Computed values

Al₅InN₆ [P31m, No. 157], ε_biax = +3% in the (0001) plane / r2SCAN+D3(BJ)-ATM / energy relative to the unstrained structure: 25.73 meV atom⁻¹ / average in-plane stress (tensile positive): 11.80 GPa